First-principles data

When NaPd2PtSi2 (No. 44) is calculated with r²SCAN, the N(EF) with SOC is 0.24 per eV per atom.
When Y2PtAg (No. 225) is calculated with r²SCAN, the nearest-neighbour Y–Ag distance is 3.07 Å and the nearest-neighbour Y–Pt distance is 3.07 Å.